Simulation summary

When CoCuRbTe2 [I-4m2, No. 119] is calculated with MS-PBEl (remark: doubtful: it includes the strain energy of another functional's geometry), the heat of formation is -0.4 eV atom⁻¹.
When CoTeBr [P21/m] is calculated with LDA (remark: doubtful: it includes the strain energy of another functional's geometry), the heat of formation is -0.4 eV atom⁻¹.
We ran vdW-DF-cx on AlV3 [P4/mmm, No. 123] (remark: doubtful: it includes the strain energy of another functional's geometry) and found that its heat of formation is -0.1 eV atom⁻¹.
When AgAu2InSb2 [P-4m2] is calculated with TM, the heat of formation is 0.0 eV atom⁻¹.
We ran PBEsol on ZnBe3STe3 [R3m, No. 160] and found that its heat of formation is -0.5 eV atom⁻¹.
When ReMoNb2Te8 [P3m1, No. 156] is calculated with r2SCAN (remark: doubtful: it includes the strain energy of another functional's geometry), the heat of formation is -0.3 eV atom⁻¹.
When Hg3MgS3Te [P3m1, No. 156] is calculated with SCAN (remark: doubtful: it includes the strain energy of another functional's geometry), the heat of formation is -0.5 eV atom⁻¹.
When RhCs3F6 [R-3, No. 148] is calculated with HSE06, the heat of formation is -2.5 eV atom⁻¹.